Relaxed structures from a DFT study of Ru on Mg's site in MgZn7Se8 (F-43m)

They can include metastable forms and reference structures, such as a clean host or a free molecule. Learned potentials proposed many of the starting structures, and made any amorphous part.

A periodic cell (Mg7RuSe64Zn56, charge -1, atomic moments summing to 2.5 μB), relaxed in r2SCAN:
128
Lattice="-11.4043 0 11.4043 0 11.4043 11.4043 -11.4043 11.4043 0" pbc="T T T"
Zn -5.694 2.848 2.845
Zn -8.559 5.713 2.845
Se -4.276 4.278 4.277
Se -7.128 7.129 4.277
Se -9.978 9.977 4.271
Se -12.832 12.831 4.271
Zn -8.56 2.847 5.711
Zn -2.846 2.849 5.695
Zn -5.703 5.706 5.702
Zn -8.56 8.563 5.695
Zn -11.405 11.407 5.685
Se -7.128 4.278 7.128
Se -4.276 7.129 7.128
Se -12.831 9.978 7.127
Se -9.978 12.831 7.126
Se -9.943 7.159 7.158
Se -7.158 9.944 7.159
Se -15.651 12.866 7.159
Se -12.865 15.651 7.159
Zn -11.406 8.551 8.549
Zn -14.26 11.406 8.55
Zn -8.548 11.41 8.548
Zn -11.402 14.262 8.549
Zn -5.712 2.847 8.56
Zn -8.56 5.698 8.56
Zn -2.845 5.713 8.559
Zn -5.694 8.563 8.56
Se -7.157 7.158 9.944
Se -9.943 9.945 9.944
Se -12.862 12.863 9.947
Se -15.649 15.65 9.943
Se -9.977 4.269 9.979
Se -12.83 7.127 9.979
Se -15.683 9.979 9.978
Se -4.268 9.977 9.98
Se -18.541 12.831 9.979
Se -7.124 12.83 9.979
Se -9.978 15.684 9.978
Se -12.831 18.539 9.979
Ru -11.406 0.007 11.406
Zn -11.404 5.687 11.405
Zn -14.26 8.552 11.403
Zn -8.548 8.551 11.406
Zn -17.126 11.407 11.405
Mg -11.403 11.403 11.404
Zn -5.683 11.406 11.405
Zn -19.982 14.235 11.436
Zn -14.259 14.261 11.406
Zn -8.549 14.262 11.402
Mg -17.106 17.105 11.411
Zn -11.405 17.127 11.405
Zn -14.233 19.982 11.436
Se -12.831 4.27 12.833
Se -9.978 7.127 12.831
Se -18.541 9.978 12.832
Se -7.126 9.978 12.832
Se -15.683 12.831 12.83
Se -4.269 12.831 12.833
Se -12.831 15.683 12.832
Se -9.978 18.539 12.832
Se -12.844 21.368 12.847
Se -15.651 7.159 12.865
Se -12.864 9.946 12.864
Se -21.368 12.846 12.85
Se -9.945 12.864 12.863
Se -18.563 15.651 12.867
Se -7.159 15.651 12.866
Se -15.651 18.562 12.868
Zn -14.25 5.699 14.25
Zn -17.115 8.563 14.249
Zn -19.979 11.435 14.236
Zn -22.782 14.237 14.236
Zn -11.434 19.981 14.236
Zn -14.234 22.781 14.235
Zn -11.403 8.552 14.26
Zn -14.26 11.409 14.259
Zn -8.549 11.406 14.26
Zn -17.113 14.262 14.261
Zn -11.406 14.262 14.259
Zn -19.953 17.104 14.259
Zn -14.261 17.114 14.261
Zn -17.102 19.954 14.26
Se -15.649 9.944 15.65
Se -9.942 15.65 15.65
Se -12.864 7.159 15.652
Se -9.977 9.979 15.683
Se -12.83 12.831 15.683
Se -18.561 12.867 15.652
Se -7.158 12.866 15.652
Se -21.346 15.651 15.651
Se -15.681 15.68 15.682
Se -18.532 18.531 15.682
Se -12.867 18.562 15.653
Se -15.65 21.345 15.651
Zn -14.249 8.563 17.115
Mg -17.105 11.412 17.107
Zn -11.405 11.407 17.125
Zn -19.952 14.262 17.101
Zn -14.26 14.262 17.114
Mg -22.801 17.107 17.107
Zn -17.107 17.108 17.107
Mg -11.41 17.105 17.107
Zn -19.954 19.955 17.112
Zn -14.26 19.954 17.103
Mg -17.107 22.802 17.108
Se -12.83 9.978 18.541
Se -9.978 12.831 18.541
Se -18.531 15.68 18.533
Se -15.681 18.531 18.533
Se -15.65 12.866 18.563
Se -12.866 15.65 18.564
Se -21.347 18.563 18.563
Se -18.564 21.347 18.564
Zn -14.234 11.434 19.98
Zn -11.434 14.235 19.981
Zn -17.1 14.261 19.953
Zn -19.953 17.115 19.953
Zn -14.259 17.103 19.954
Zn -22.781 19.982 19.981
Zn -17.112 19.955 19.954
Zn -19.983 22.78 19.983
Se -15.649 15.651 21.347
Se -18.562 18.563 21.348
Se -12.848 12.847 21.368
Se -21.371 21.368 21.371
Zn -14.234 14.237 22.782
Mg -17.106 17.106 22.802
Zn -19.981 19.981 22.781

A periodic cell (Mg7RuSe64Zn56, charge +1, atomic moments summing to 0.8 μB), relaxed in r2SCAN:
128
Lattice="-11.4043 0 11.4043 0 11.4043 11.4043 -11.4043 11.4043 0" pbc="T T T"
Zn -8.581 8.571 0.047
Zn -0.044 2.842 2.834
Zn -5.676 2.851 2.843
Zn -8.583 11.365 2.83
Zn -8.521 5.686 2.858
Zn -11.355 8.473 2.931
Zn -14.242 11.408 2.866
Se -4.26 4.282 4.265
Se -7.113 7.137 4.267
Se -9.971 9.964 4.298
Se -12.826 12.822 4.285
Zn -8.52 2.866 5.679
Zn -2.853 2.861 5.702
Mg -11.388 5.693 5.711
Zn -5.68 5.721 5.685
Zn -14.261 8.55 5.726
Zn -8.523 8.555 5.714
Zn -11.4 11.401 5.718
Zn -8.559 14.249 5.702
Se -7.109 4.291 7.113
Se -4.26 7.14 7.121
Se -12.832 9.977 7.132
Se -9.977 12.827 7.134
Se -9.935 7.168 7.157
Se -7.143 9.956 7.168
Se -15.647 12.861 7.153
Se -12.857 15.646 7.157
Zn -11.343 2.928 8.493
Zn -5.686 2.869 8.535
Zn -8.518 5.733 8.536
Zn -2.856 5.697 8.539
Zn -11.396 8.559 8.55
Zn -5.678 8.567 8.55
Zn -8.584 0.051 8.573
Zn -14.262 5.714 8.561
Zn -17.125 8.568 8.574
Zn -0.042 8.569 8.569
Zn -14.253 11.414 8.552
Zn -8.552 11.403 8.558
Zn -11.408 14.254 8.557
Zn -5.703 14.252 8.558
Zn -8.561 17.109 8.563
Se -7.134 7.175 9.947
Se -9.943 9.945 9.946
Se -12.862 12.862 9.949
Se -15.646 15.651 9.946
Se -9.962 4.311 9.962
Se -12.83 7.138 9.973
Se -15.678 9.983 9.976
Se -4.24 9.988 9.993
Se -18.526 12.839 9.972
Se -7.124 12.825 9.984
Se -9.977 15.672 9.982
Se -12.83 18.516 9.984
Zn -8.583 2.84 11.355
Zn -14.229 2.864 11.422
Zn -11.39 5.733 11.392
Zn -14.254 8.562 11.405
Zn -8.543 8.56 11.397
Zn -17.091 11.42 11.394
Mg -11.402 11.402 11.405
Zn -5.7 11.406 11.406
Ru -0.13 11.391 11.411
Zn -14.253 14.259 11.4
Zn -8.552 14.252 11.41
Mg -17.115 17.092 11.415
Zn -11.402 17.09 11.412
Zn -14.244 19.941 11.399
Se -21.475 12.749 12.742
Se -12.818 4.3 12.821
Se -9.969 7.138 12.831
Se -18.526 9.99 12.821
Se -7.12 9.98 12.831
Se -15.679 12.836 12.831
Se -4.238 12.814 12.82
Se -12.834 15.677 12.837
Se -9.97 18.503 12.848
Se -15.649 7.166 12.854
Se -12.862 9.948 12.864
Se -9.945 12.862 12.864
Se -18.607 15.613 12.856
Se -7.141 15.636 12.858
Se -15.642 18.567 12.874
Se -12.748 21.323 12.886
Zn -17.095 8.565 14.249
Zn -14.252 5.727 14.255
Zn -8.562 5.702 14.254
Zn -11.402 8.562 14.254
Zn -5.713 8.552 14.26
Zn -14.253 11.41 14.252
Zn -8.546 11.414 14.252
Zn -17.122 14.245 14.251
Zn -11.398 14.259 14.253
Zn -14.262 17.091 14.264
Se -15.645 9.956 15.646
Se -18.607 12.847 15.616
Se -7.136 12.86 15.638
Se -21.36 15.615 15.621
Se -9.935 15.646 15.645
Se -15.638 21.338 15.645
Se -12.85 7.165 15.651
Se -9.971 9.984 15.676
Se -12.83 12.837 15.677
Se -15.704 15.668 15.685
Se -18.547 18.529 15.692
Se -12.883 18.541 15.676
Zn -14.248 8.564 17.093
Zn -8.568 8.563 17.117
Mg -17.111 11.42 17.098
Zn -11.389 11.423 17.085
Zn -14.261 14.252 17.103
Mg -22.796 17.103 17.107
Zn -17.116 17.107 17.114
Mg -17.115 22.796 17.119
Se -12.816 9.993 18.52
Se -9.966 12.851 18.51
Se -18.541 15.676 18.539
Se -15.635 12.859 18.581
Se -12.881 15.661 18.558
Se -15.706 18.536 18.551
Se -21.363 18.59 18.598
Se -18.607 21.361 18.603
Zn -14.231 11.394 19.954
Se -12.746 12.883 21.34
Se -15.634 15.633 21.355
Se -18.605 18.595 21.368
Se -21.467 21.459 21.468
Mg -17.111 17.112 22.798

A periodic cell (Mg3RuSe32Zn28, charge +1, atomic moments summing to 0.8 μB), relaxed in r2SCAN with forces of up to 0.11 eV/Å left:
64
Lattice="0 11.4043 0 -11.4043 0 0 0 0 11.4043" pbc="T T T"
Zn -2.844 2.82 0.039
Zn -8.583 8.559 0.037
Ru -11.399 0.005 0.107
Se -9.925 1.472 1.341
Se -4.292 1.414 1.422
Se -1.418 4.271 1.418
Se -9.988 7.11 1.423
Se -1.463 9.942 1.37
Se -7.123 9.972 1.421
Se -7.138 4.263 1.488
Se -4.243 7.15 1.464
Zn -2.86 0.019 2.837
Zn -11.399 2.86 2.832
Zn -11.387 8.542 2.835
Zn -8.537 11.398 2.829
Zn -5.686 2.853 2.878
Zn -8.545 5.715 2.879
Zn -2.84 5.694 2.85
Zn -5.699 8.542 2.853
Se -1.404 1.417 4.243
Se -7.174 1.458 4.238
Se -9.942 4.229 4.241
Se -1.454 7.175 4.233
Se -9.984 9.993 4.239
Se -4.232 9.95 4.231
Se -4.249 4.267 4.287
Se -7.129 7.142 4.293
Zn -2.823 2.824 5.696
Zn -8.546 2.852 5.723
Zn -5.7 5.684 5.691
Mg -0.009 5.7 5.71
Zn -2.871 8.537 5.695
Zn -8.577 8.574 5.691
Mg -5.705 11.396 5.712
Zn -0.007 11.386 5.68
Se -9.989 1.414 7.112
Se -7.117 4.276 7.132
Se -4.286 7.118 7.125
Se -1.425 9.974 7.11
Se -4.193 1.429 7.171
Se -1.437 4.197 7.178
Se -9.973 7.209 7.169
Se -7.208 9.966 7.175
Zn -5.671 2.829 8.531
Zn -8.573 5.72 8.519
Zn -2.852 5.673 8.524
Zn -5.734 8.552 8.524
Zn -8.581 0.038 8.571
Zn -11.366 2.821 8.571
Zn -0.049 8.571 8.577
Zn -2.83 11.35 8.574
Se -4.208 4.206 9.943
Se -7.202 7.191 9.937
Se -1.346 1.347 10.048
Se -7.111 1.432 9.963
Se -9.965 4.287 9.962
Se -1.436 7.112 9.963
Se -4.29 9.965 9.962
Se -10.054 10.059 10.05
Zn -8.472 2.925 11.364
Mg -5.701 5.707 11.38
Zn -0.009 5.688 11.388
Zn -2.896 8.506 11.356
Zn -5.713 11.386 11.391

A periodic cell (Mg3RuSe32Zn28, charge +3, net moment 1 μB), relaxed in HSE06:
64
Lattice="0 11.4043 0 -11.4043 0 0 0 0 11.4043" pbc="T T T"
Mg -5.713 5.693 -0.001
Zn -2.917 2.894 0.089
Zn -8.511 8.489 0.089
Se -1.309 10.096 1.328
Se -10.067 1.339 1.373
Se -4.306 1.418 1.414
Se -7.192 4.213 1.448
Se -1.428 4.282 1.414
Se -9.987 7.099 1.414
Se -7.123 9.978 1.414
Se -4.225 7.181 1.454
Zn -2.908 0.089 2.879
Zn -5.72 2.852 2.86
Zn -0.09 2.886 2.889
Zn -8.554 5.685 2.86
Zn -2.87 5.692 2.857
Zn -11.316 8.498 2.879
Zn -5.713 8.536 2.857
Zn -8.519 11.315 2.889
Se -7.19 1.446 4.224
Se -9.959 4.215 4.224
Se -1.459 7.183 4.208
Se -4.223 9.947 4.208
Se -1.426 1.413 4.281
Se -4.285 4.271 4.268
Se -7.135 7.121 4.268
Se -9.992 9.979 4.281
Zn -8.554 2.851 5.704
Zn -2.874 2.859 5.702
Zn -5.71 5.695 5.696
Mg -0.012 5.7 5.692
Zn -8.547 8.532 5.702
Zn -2.878 8.528 5.687
Mg -5.705 11.393 5.692
Zn -0.012 11.394 5.7
Se -9.993 1.412 7.114
Se -7.133 4.273 7.12
Se -4.284 7.122 7.121
Se -1.429 9.976 7.113
Se -4.229 1.448 7.173
Se -1.456 4.218 7.172
Se -9.957 7.176 7.173
Se -7.188 9.949 7.171
Zn -8.52 0.073 8.512
Zn -11.333 2.886 8.512
Zn -5.709 2.854 8.534
Zn -8.551 5.696 8.534
Zn -2.872 5.688 8.532
Zn -5.717 8.534 8.532
Zn -0.092 8.497 8.508
Zn -2.909 11.314 8.509
Se -4.23 4.218 9.943
Se -7.187 7.176 9.943
Se -1.353 1.336 10.035
Se -7.118 1.421 9.972
Se -9.984 4.287 9.972
Se -1.429 7.103 9.979
Se -4.302 9.977 9.979
Se -10.069 10.052 10.035
Zn -8.521 2.884 11.311
Zn -2.92 8.486 11.295
Ru -11.388 0.017 11.379
Zn -0.007 5.689 11.397
Zn -5.717 11.399 11.397

A periodic cell (Mg3RuSe32Zn28, charge +2), relaxed in HSE06:
64
Lattice="0 11.4043 0 -11.4043 0 0 0 0 11.4043" pbc="T T T"
Zn -2.889 2.867 0.067
Zn -8.538 8.517 0.067
Se -1.346 10.059 1.333
Se -10.047 1.358 1.367
Se -4.3 1.418 1.417
Se -7.186 4.219 1.44
Se -1.434 4.281 1.418
Se -9.988 7.106 1.417
Se -4.221 7.185 1.441
Se -7.124 9.972 1.418
Zn -2.875 0.067 2.858
Zn -5.718 2.853 2.853
Zn -0.083 2.867 2.874
Zn -8.553 5.687 2.853
Zn -2.869 5.704 2.854
Zn -11.338 8.531 2.858
Zn -5.702 8.537 2.854
Zn -8.538 11.322 2.874
Se -7.189 1.444 4.218
Se -9.961 4.216 4.218
Se -1.455 7.185 4.206
Se -4.221 9.95 4.206
Se -1.434 1.417 4.285
Se -4.283 4.271 4.269
Se -7.134 7.122 4.269
Se -9.988 9.972 4.285
Zn -8.558 2.847 5.697
Zn -2.868 2.854 5.705
Zn -5.713 5.693 5.697
Mg -0.014 5.703 5.69
Zn -8.552 8.537 5.705
Zn -2.869 8.537 5.687
Mg -5.702 11.391 5.69
Zn -0.011 11.394 5.699
Se -9.989 1.416 7.112
Se -7.137 4.269 7.121
Se -4.284 7.122 7.119
Se -1.434 9.972 7.11
Se -4.232 1.445 7.177
Se -1.454 4.219 7.173
Se -9.961 7.174 7.177
Se -7.186 9.951 7.173
Zn -8.541 0.055 8.526
Zn -5.712 2.848 8.543
Zn -11.35 2.864 8.525
Zn -8.557 5.693 8.543
Zn -2.869 5.687 8.537
Zn -5.718 8.537 8.537
Zn -0.081 8.519 8.526
Zn -2.886 11.325 8.526
Se -4.232 4.216 9.946
Se -7.189 7.173 9.946
Se -7.128 1.417 9.974
Se -1.378 1.358 10.035
Se -9.988 4.278 9.974
Se -1.433 7.107 9.973
Se -10.048 10.027 10.034
Se -4.299 9.973 9.973
Zn -8.542 2.864 11.338
Zn -2.873 8.533 11.326
Ru -11.391 0.014 11.38
Mg -5.703 5.702 11.403
Zn -0.011 5.691 11.398
Zn -5.715 11.395 11.398

A periodic cell (Mg3RuSe32Zn28, charge +1, net moment 1 μB), relaxed in HSE06 with forces of up to 0.12 eV/Å left:
64
Lattice="0 11.4043 0 -11.4043 0 0 0 0 11.4043" pbc="T T T"
Zn -2.819 2.826 0.034
Zn -8.572 8.585 0.031
Ru -0.042 11.352 0.042
Se -10.018 1.38 1.295
Se -4.269 1.419 1.421
Se -7.175 4.227 1.44
Se -1.415 4.284 1.414
Se -9.982 7.137 1.42
Se -7.116 9.985 1.415
Se -4.252 7.149 1.458
Se -1.459 9.954 1.457
Zn -5.705 2.848 2.841
Zn -0.034 2.826 2.818
Zn -8.555 5.7 2.839
Zn -8.572 11.367 2.82
Zn -2.883 0.01 2.881
Zn -2.859 5.691 2.858
Zn -11.395 8.527 2.874
Zn -5.71 8.541 2.858
Se -7.183 1.442 4.206
Se -9.961 4.22 4.203
Se -1.422 1.419 4.268
Se -4.276 4.265 4.275
Se -7.135 7.124 4.276
Se -1.459 7.149 4.252
Se -4.256 9.94 4.255
Se -9.981 9.977 4.266
Zn -11.397 0.001 5.691
Mg -5.707 0.01 5.706
Zn -2.842 2.847 5.703
Zn -8.542 2.862 5.678
Mg -11.392 5.695 5.706
Zn -5.7 5.699 5.699
Zn -2.86 8.541 5.709
Zn -8.553 8.557 5.701
Se -9.966 1.434 7.096
Se -7.124 4.278 7.123
Se -4.277 7.124 7.134
Se -1.416 9.985 7.115
Se -4.206 1.442 7.183
Se -1.441 4.226 7.175
Se -9.96 7.195 7.182
Se -7.17 9.957 7.17
Zn -8.53 0.061 8.53
Zn -11.341 2.861 8.537
Zn -5.677 2.862 8.541
Zn -8.542 5.723 8.541
Zn -2.84 5.699 8.553
Zn -5.703 8.556 8.552
Zn -0.032 8.585 8.572
Zn -2.821 11.366 8.572
Se -7.096 1.434 9.964
Se -1.297 1.378 10.018
Se -4.203 4.219 9.96
Se -9.968 4.303 9.966
Se -1.421 7.137 9.98
Se -7.183 7.195 9.959
Se -4.268 9.978 9.98
Se -10.011 10.11 10.01
Zn -8.537 2.862 11.34
Zn -5.691 0.002 11.396
Zn -11.398 5.711 11.396
Mg -5.706 5.695 11.39
Zn -2.876 8.527 11.393

A periodic cell (Mg3RuSe32Zn28, net moment 4 μB), relaxed in HSE06:
64
Lattice="0 11.4043 0 -11.4043 0 0 0 0 11.4043" pbc="T T T"
Zn -2.839 2.838 0.013
Zn -8.565 8.554 0
Se -4.277 1.429 1.425
Se -7.162 4.24 1.445
Se -1.426 4.281 1.424
Se -9.977 7.129 1.419
Se -4.234 7.176 1.45
Se -7.13 9.98 1.416
Se -9.953 1.45 1.472
Se -1.442 9.971 1.459
Zn -5.711 2.851 2.85
Zn -8.554 5.691 2.846
Zn -11.397 8.558 2.84
Zn -5.707 8.556 2.845
Zn -2.852 0.005 2.85
Zn -0.015 2.851 2.851
Zn -2.858 5.711 2.852
Zn -8.553 11.395 2.853
Se -7.159 1.458 4.243
Se -9.946 4.242 4.241
Se -1.454 7.167 4.236
Se -4.243 9.945 4.237
Se -1.428 1.429 4.277
Se -4.272 4.276 4.271
Se -7.125 7.124 4.266
Se -9.975 9.977 4.274
Mg -5.694 0.002 5.696
Zn -0.001 -0.001 5.7
Zn -8.554 2.847 5.701
Zn -2.852 2.851 5.711
Mg -11.403 5.707 5.696
Zn -5.7 5.698 5.7
Zn -8.549 8.548 5.696
Zn -2.854 8.55 5.697
Se -9.973 1.424 7.125
Se -7.121 4.272 7.126
Se -4.268 7.124 7.126
Se -7.149 9.943 7.147
Se -1.424 9.976 7.123
Se -4.24 1.456 7.161
Se -1.448 4.243 7.157
Se -9.94 7.159 7.157
Zn -8.549 5.695 8.548
Zn -5.701 8.549 8.548
Zn -8.542 11.4 8.542
Zn -11.393 2.845 8.556
Zn -5.699 2.841 8.558
Zn -2.848 5.688 8.553
Zn -0.005 8.547 8.552
Zn -2.849 11.393 8.556
Se -1.45 1.45 9.936
Se -7.163 7.163 9.943
Se -9.946 9.957 9.928
Se -7.129 1.424 9.975
Se -4.235 4.234 9.95
Se -9.975 4.275 9.976
Se -1.422 7.129 9.976
Se -4.274 9.977 9.975
Ru -11.39 0.005 11.394
Zn -5.701 -0.001 11.402
Zn -8.566 2.838 11.398
Mg -5.695 5.707 11.402
Zn 0 5.698 11.402
Zn -2.832 8.567 11.396

A periodic cell (Mg3RuSe32Zn28, charge -1, net moment 3 μB), relaxed in HSE06:
64
Lattice="0 11.4043 0 -11.4043 0 0 0 0 11.4043" pbc="T T T"
Zn -8.568 2.834 0.021
Zn -2.832 8.567 0.02
Ru 0 11.403 0.001
Se -4.273 1.429 1.424
Se -9.951 1.452 1.447
Se -1.425 4.279 1.424
Se -9.97 7.127 1.423
Se -7.124 9.975 1.424
Se -1.45 9.951 1.449
Se -7.15 4.252 1.453
Se -4.249 7.153 1.453
Zn -8.569 0.021 2.831
Zn -11.381 2.834 2.833
Zn -5.7 2.847 2.847
Zn -8.554 5.701 2.848
Zn -2.848 5.699 2.848
Zn -5.704 8.553 2.847
Zn -0.02 8.568 2.832
Zn -2.834 11.379 2.833
Se -7.151 1.456 4.249
Se -9.946 4.251 4.249
Se -1.453 7.153 4.248
Se -4.249 9.947 4.248
Se -1.425 1.429 4.274
Se -4.274 4.277 4.273
Se -7.123 7.127 4.274
Se -9.97 9.975 4.273
Zn -8.554 2.847 5.703
Zn -2.848 2.848 5.7
Mg -11.402 5.703 5.7
Zn -5.701 5.699 5.699
Zn -8.552 8.551 5.699
Zn -2.849 8.551 5.701
Zn -11.402 11.401 5.699
Mg -5.699 11.402 5.699
Se -9.972 1.427 7.123
Se -7.123 4.278 7.123
Se -1.453 4.252 7.15
Se -4.276 7.126 7.121
Se -9.945 7.152 7.15
Se -7.15 9.947 7.149
Se -1.425 9.975 7.121
Se -4.249 1.455 7.151
Zn -2.83 0.02 8.568
Zn -5.704 2.846 8.555
Zn -0.02 2.834 8.567
Zn -8.552 5.698 8.552
Zn -2.849 5.7 8.551
Zn -11.38 8.569 8.567
Zn -5.699 8.552 8.551
Zn -8.569 11.377 8.567
Se -1.446 1.451 9.949
Se -4.25 4.251 9.945
Se -7.15 7.152 9.944
Se -7.125 1.427 9.972
Se -9.972 4.278 9.971
Se -1.425 7.127 9.97
Se -9.953 9.954 9.95
Se -4.273 9.975 9.97
Zn -2.832 2.833 11.379
Zn -11.402 5.702 11.4
Mg -5.7 5.704 11.401
Zn -8.569 8.569 11.378
Zn -5.699 11.401 11.401

A periodic cell (Mg3RuSe32Zn28, charge +4, net moment 2 μB), relaxed in HSE06:
64
Lattice="0 11.4043 0 -11.4043 0 0 0 0 11.4043" pbc="T T T"
Mg -5.706 5.696 0.002
Zn -2.906 2.899 0.089
Zn -8.502 8.496 0.089
Se -10.05 1.352 1.33
Se -1.306 10.094 1.288
Se -4.29 1.419 1.415
Se -1.411 4.284 1.416
Se -9.982 7.111 1.415
Se -7.117 9.99 1.416
Se -7.181 4.22 1.451
Se -4.209 7.192 1.458
Zn -2.923 0.113 2.925
Zn -5.711 2.859 2.864
Zn -0.089 2.904 2.913
Zn -8.541 5.69 2.864
Zn -2.865 5.689 2.862
Zn -11.288 8.479 2.924
Zn -5.711 8.536 2.862
Zn -8.497 11.313 2.912
Se -7.178 1.456 4.223
Se -9.945 4.224 4.224
Se -1.457 7.187 4.214
Se -4.214 9.944 4.215
Se -1.414 1.423 4.296
Se -4.274 4.274 4.273
Se -7.126 7.127 4.273
Se -9.978 9.987 4.296
Zn -8.536 2.865 5.701
Zn -2.87 2.861 5.709
Zn -5.698 5.702 5.697
Mg 0 5.696 5.702
Zn -8.539 8.531 5.709
Zn -2.865 8.536 5.705
Mg -5.705 11.402 5.702
Zn -0.002 11.398 5.707
Se -9.975 1.426 7.108
Se -7.119 4.282 7.121
Se -4.273 7.127 7.124
Se -1.415 9.986 7.114
Se -4.221 1.458 7.179
Se -1.454 4.222 7.182
Se -9.943 7.18 7.179
Se -7.179 9.947 7.181
Zn -8.503 0.086 8.498
Zn -11.315 2.897 8.498
Zn -5.704 2.865 8.535
Zn -8.536 5.698 8.534
Zn -2.868 5.694 8.537
Zn -5.707 8.532 8.536
Zn -0.089 8.492 8.493
Zn -2.909 11.312 8.493
Se -4.218 4.225 9.948
Se -7.176 7.183 9.948
Se -7.105 1.426 9.974
Se -9.974 4.295 9.974
Se -1.413 7.11 9.978
Se -4.291 9.988 9.978
Se -1.353 1.354 10.062
Se -10.048 10.048 10.062
Zn -8.506 2.894 11.305
Zn -2.913 8.487 11.284
Ru -11.382 0.019 11.377
Zn -0.001 5.692 11.398
Zn -5.709 11.399 11.398

A periodic cell (Mg3RuSe32Zn28, charge -2, net moment 2 μB), relaxed in HSE06:
64
Lattice="0 11.4043 0 -11.4043 0 0 0 0 11.4043" pbc="T T T"
Zn -8.574 2.827 0.018
Mg -5.71 5.692 0.002
Zn -2.835 8.565 0.011
Ru -0.033 11.37 0.028
Se -9.967 1.434 1.433
Se -4.264 1.43 1.418
Se -1.417 4.274 1.416
Se -9.971 7.137 1.418
Se -7.127 9.984 1.416
Se -7.16 4.241 1.457
Se -4.252 7.149 1.455
Se -1.47 9.931 1.47
Zn -8.571 0.024 2.822
Zn -11.376 2.83 2.823
Zn -5.69 2.85 2.838
Zn -8.55 5.711 2.839
Zn -2.844 5.693 2.843
Zn -5.708 8.557 2.843
Zn -0.01 8.565 2.836
Zn -2.836 11.391 2.836
Se -7.15 1.458 4.244
Se -9.943 4.251 4.244
Se -1.419 1.43 4.264
Se -4.272 4.277 4.271
Se -7.123 7.129 4.271
Se -1.457 7.149 4.251
Se -4.252 9.945 4.251
Se -9.971 9.982 4.264
Zn -11.397 0.003 5.694
Zn -8.557 2.844 5.704
Zn -2.839 2.851 5.689
Zn -5.698 5.702 5.698
Mg -0.002 5.692 5.707
Zn -8.549 8.561 5.689
Zn -2.843 8.558 5.707
Mg -5.71 11.398 5.708
Se -9.976 1.426 7.131
Se -4.246 1.458 7.148
Se -7.124 4.276 7.123
Se -4.271 7.13 7.122
Se -9.943 7.155 7.148
Se -1.417 9.984 7.126
Se -1.458 4.242 7.159
Se -7.159 9.943 7.159
Zn -2.84 5.712 8.55
Zn -5.689 8.562 8.55
Zn -2.824 0.025 8.569
Zn -5.705 2.844 8.556
Zn -0.018 2.829 8.572
Zn -8.556 5.695 8.555
Zn -11.375 8.576 8.569
Zn -8.573 11.383 8.573
Se -4.246 4.252 9.942
Se -7.149 7.156 9.942
Se -7.132 1.425 9.975
Se -1.435 1.437 9.963
Se -9.975 4.269 9.975
Se -1.419 7.137 9.971
Se -9.966 9.966 9.965
Se -4.263 9.982 9.971
Zn -5.694 0.003 11.397
Zn -2.824 2.832 11.374
Zn -11.397 5.707 11.397
Zn -8.57 8.577 11.374

A periodic cell (Mg3RuSe32Zn28, net moment 2 μB), relaxed in HSE06:
64
Lattice="0 11.4043 0 -11.4043 0 0 0 0 11.4043" pbc="T T T"
Zn -5.705 -0.001 -0.001
Zn -2.808 2.828 0.028
Zn -2.841 8.549 0.009
Ru -11.349 11.375 0.012
Se -4.269 1.419 1.424
Se -10.045 1.506 1.392
Se -7.157 4.239 1.445
Se -1.437 4.311 1.434
Se -9.976 7.13 1.421
Se -7.156 9.991 1.409
Se -1.438 9.958 1.438
Se -4.258 7.166 1.454
Zn -8.619 0.018 2.798
Zn -5.702 2.843 2.844
Zn -8.548 5.699 2.842
Zn -0.01 8.547 2.848
Zn -5.725 8.567 2.842
Zn -2.838 11.389 2.844
Zn -0.037 2.883 2.867
Zn -2.877 5.717 2.867
Se -7.181 1.443 4.213
Se -9.943 4.249 4.243
Se -4.254 9.951 4.24
Se -1.432 1.426 4.277
Se -4.279 4.266 4.283
Se -7.123 7.126 4.268
Se -1.462 7.16 4.253
Se -9.982 9.984 4.264
Mg -5.692 0.018 5.699
Zn -0.002 0.001 5.697
Zn -8.547 2.847 5.694
Zn -2.854 2.84 5.716
Zn -5.702 5.699 5.701
Mg -0.007 5.692 5.7
Zn -8.545 8.561 5.683
Zn -2.866 8.557 5.705
Se -9.967 1.424 7.112
Se -7.112 4.265 7.125
Se -4.273 7.121 7.129
Se -9.938 7.152 7.131
Se -7.144 9.951 7.144
Se -1.424 9.978 7.121
Se -4.209 1.434 7.199
Se -1.446 4.225 7.173
Zn -8.53 5.714 8.532
Zn -0.014 8.517 8.524
Zn -8.559 11.39 8.54
Zn -5.7 2.833 8.565
Zn -11.361 2.852 8.561
Zn -2.854 5.685 8.556
Zn -5.688 8.56 8.55
Zn -2.783 11.396 8.613
Se -7.152 7.17 9.946
Se -9.996 9.955 9.902
Se -7.137 1.417 9.975
Se -1.306 1.416 10.044
Se -4.221 4.213 9.961
Se -9.961 4.311 9.963
Se -1.433 7.119 9.972
Se -4.264 9.982 9.983
Zn -8.566 2.863 11.381
Mg -5.693 5.696 11.396
Zn 0.001 5.71 11.401
Zn -8.587 8.564 11.379
